Simulation summary

trigonal Ga5In3Se5S3 [#156], (0001) in-plane biaxial strain of +0.75% by rVV10 => softest optical mode frequency at q = 0 (negative if unstable) 13.42 cm^-1
cubic Cs2SiCl6 [#225] by PBEsol => softest optical mode frequency at q = 0 (negative if unstable) 51.64 cm^-1, average ε∞ 2.858, directionally averaged long-wavelength refractive index 1.691, extraordinary minus ordinary refractive index 0.000
tetragonal zirconium silver silicide Zr2AgSi [#123] by PET-MAD-S 1.6 (machine-learned potential) => softest optical mode frequency at q = 0 (negative if unstable) 106.0 cm^-1
tetragonal Na2Ca2SbBi [#99] by SevenNet-0 (machine-learned potential) => softest optical mode frequency at q = 0 (negative if unstable) -28.99 cm^-1
monoclinic palladium vanadium oxide PdV2O6 [#12] by MACE-MPA-0 (machine-learned potential) => softest optical mode frequency at q = 0 (negative if unstable) 48.35 cm^-1
orthorhombic Mg-Zn-Ga compound MgZn2Ga3 [#65] by HSE06 => softest optical mode frequency at q = 0 (negative if unstable) 62.81 cm^-1
rhombohedral nickel cobalt oxide NiCoO2 [#166] by LDA => softest optical mode frequency at q = 0 (negative if unstable) 182.5 cm^-1
monoclinic ZnAg2SiSSe3 [#8], (100) plane strained biaxially by -2.4%, remaining dimensions unchanged by PET-OMAD-S (machine-learned potential) => softest optical mode frequency at q = 0 (negative if unstable) 33.48 cm^-1
tetragonal calcium lead tin telluride CaPb2SnTe4 [#123] by r²SCAN => softest optical mode frequency at q = 0 (negative if unstable) -42.73 cm^-1
rhombohedral Ta-Nb-Co-Cu compound TaNbCo3Cu [#160] by r²SCAN => softest optical mode frequency at q = 0 (negative if unstable) -79.64 cm^-1
tetragonal copper indium gallium selenide Cu2InGaSe4 [#121] by r²SCAN => softest optical mode frequency at q = 0 (negative if unstable) 56.83 cm^-1
rhombohedral cadmium beryllium zinc sulfide CdBeZn2S4 [#160] by r²SCAN => softest optical mode frequency at q = 0 (negative if unstable) 43.16 cm^-1, κph(300 K) perpendicular to the c axis 7.742 W m-1 K-1
orthorhombic lanthanum scandium aluminum nitride LaSc2AlN4 [#47] by HSE06 => softest optical mode frequency at q = 0 (negative if unstable) -279.0 cm^-1
orthorhombic lead cadmium telluride Pb3CdTe4 [#47] by PBEsol => softest optical mode frequency at q = 0 (negative if unstable) -31.00 cm^-1
Hg3BeSeTe3 [Pmm2] by r²SCAN => softest optical mode frequency at q = 0 (negative if unstable) 16.86 cm^-1
tetragonal Ni-Au compound Ni5Au [#123] by PET-OMat-S (machine-learned potential) => softest optical mode frequency at q = 0 (negative if unstable) 74.76 cm^-1